Simulation summary

Formula; Space group; Method; ΔH_f [eV atom⁻¹]
PRbZn; P6_3/mmc, No. 194; PBEsol; -0.42
Au2MgSnTe4; I-4, No. 82; PBEsol; -0.21